DFT results

r2SCAN+SOC gives ScTeSe (space group Cm) (remark: doubtful: the gap is so narrow that the bands may be crossed or inverted) a calculated band-gap energy of 0.02 eV.
HSE06 gives CaAg₂La (space group Immm, #71) a calculated band-gap energy of 0.00 eV.